Simulation summary

Formula & Space group & System & Method & Remark & Mixing enthalpy [meV per atom] & Enthalpic interaction parameter [eV per shared site] & Total spin moment per atom [μB per atom] & Calculated density [g/cc] & Volume expansion relative to Vegard's rule [%] \\
\hline
Hg0.633Ru0.367S & No. 216 & configurationally random alloy & r2SCAN+rVV10 & The cell didn't keep the structure that is given, since its atoms moved up to 1.6 Å from their sites, so its values are those of a distorted form & 101.5 & 0.874 & 0.00 & 7.51 & -2.3 \\